r2SCAN+rVV10 gives a 5-layer stack of WSe2 in AbA BcB AbA CaC AcA stacking (sites lettered from the bottom, anions in capitals) (remark: not checked against measurements) an interlayer binding energy (per interface) of 22.04 meV/Å², an electrostatic potential step (vacuum above minus below) of 49.5 mV and an out-of-plane 2D polarization (positive upward) of 0.438 pC/m.

r2SCAN+rVV10 predicts that a 4-layer stack of MoS2 in AbA BcB CaC AcA stacking (sites lettered from the bottom, anions in capitals) (remark: not checked against measurements) has an interlayer binding energy (per interface) of 22.13 meV/Å², an electrostatic potential step (vacuum above minus below) of -112.0 mV and an out-of-plane 2D polarization (positive upward) of -0.992 pC/m.